In$_{2}$O$_{3}$ with an amorphous structure, O atom (of a hydroxyl; neighbours In at 2.18 Å (which has 5 O), In at 2.19 Å (5 O), In at 2.29 Å (7 O); H at 1.001 Å; 1.0 Å from the defect) at interstitial H (charge +1; as a hydroxyl; nearest metals In at 2.5 Å, In at 2.5 Å, In at 2.7 Å, In at 2.8 Å and In at 2.9 Å)
functional: LAK ΔSCF on r2SCAN geometries
remark: a learned potential made the glass; without the cell's charged background, about 0.2 eV higher per unit of positive charge
core-level O 1s binding-energy shift (relative to its element's mean in the defect-free film): 1.54 eV

Si [Fd-3m], cleavage through a sheet of C on Si sites in the (111) plane, 1.95 C per nm² or 1 per 4 primitive cells of the plane, neutral cell, cut between atomic planes 2.36 Å apart
functional: PBEsol on rescaled r2SCAN geometries
remark: not checked against measurements; may be of another magnetic state; may depend on the slab's thickness; less certain, as the guest may lift the face's reconstruction
change in the relaxed work of separation per C atom (its segregation energy from the crystal to the new surface, negative if it embrittles): -0.41 eV
relative change in the relaxed work of separation (from the pure crystal's): -4.5 %
relaxed work of separation (both faces together): 2.71 J/m²

aqueous dissociation ([Ce(C$_{6}$H$_{5}$O$_{2}$)(H$_{2}$O)$_{7}$]^2+ = [Ce(C$_{6}$H$_{4}$O$_{2}$)(H$_{2}$O)$_{6}$]^+ + H$_{2}$O + H^+), ligand, in any protonation state: catecholate
functional: ωB97M-V/SMD//B3LYP-D4 with 12 explicit outer waters
remark: this method missed its lab check; the method's mean absolute error on like measurements is 1.6 log units
pKa at 25 °C: 7.1
standard Gibbs energy of reaction at 25 °C: 40.3 kJ/mol

alpha-quartz silicon dioxide [P3$_{2}$21, #154], Er$_{Si}$ defect
functional: r2SCAN meta-GGA
remark: this charge state isn't settled
distance from the Er atom to its nearest neighbour, O (charge +2): 2.10 Å
displacement of the Er atom from the lattice site (charge +2): 1.69 Å
distance from the Er atom to its nearest neighbour, O (charge 0): 2.01 Å
displacement of the Er atom from the lattice site (charge 0): 0.24 Å
distance from the Er atom to its nearest neighbour, O (charge -1): 2.06 Å
displacement of the Er atom from the lattice site (charge -1): 0.24 Å

sinoite (disilicon dinitride oxide), H$_{i}$ defect
functional: DD-RSH-CAM
remark: a lower state may be missing; this method missed its lab check
highest stable charge: 1 e
lowest stable charge: -1 e

gas-phase reaction HfMe4 → HfMe3 + Me
functional: r2SCAN-D4//PBE0-D3(BJ)
remark: not checked against measurements
bond dissociation enthalpy at 298 K: 318.8 kJ/mol

OH-covered Cu$_{2}$O(100) (5.6 bridging OH per nm²), a model for native Cu oxide, full inhibitor layer of 3-hexyne (bound by hexyne + H* → C6H11*), 1.43 nm² periodic slab, molecular surface concentration 2.8 nm⁻²
functional: r2SCAN+rVV10
remark: this layer may not form
highest occupied level of the slab (relative to vacuum): -3.78 eV
lowest unoccupied level of the slab (relative to vacuum): -2.66 eV

AuSn [P6$_{3}$/mmc, #194], slip by 1/3[2-1-10] on (01-12), interplanar spacing 1.50 Å at the slip plane
functional: r2SCAN meta-GGA
remark: not checked against measurements
unstable stacking fault energy (relaxed only along the normal): 559 mJ/m²
fraction of the slip at the energy's maximum (relaxed only along the normal): 0.5
greatest restoring stress (relaxed only along the normal): 4.49 GPa